Calculated properties

When the Fe-Pd-Pt compound Fe4PdPt5 (P4/mmm, #123) is calculated with r2SCAN, the volume is 14.2 A^3/atom.